Computed values

Q: What does ωB97X-D3(BJ) give for gaseous SiCl2(PMe3)⁻ (doublet, in loosely held pieces, anion of: dichloro(trimethylphosphine)silicon)?
A: The Hirshfeld charge of the silicon atom is -0.23 e, the Hirshfeld atomic charge of each Cl is -0.32 e, the integrated spin density on the Si atom (Hirshfeld partitioning) is 0.79 and the unpaired spin population on each chlorine from Hirshfeld analysis is 0.08.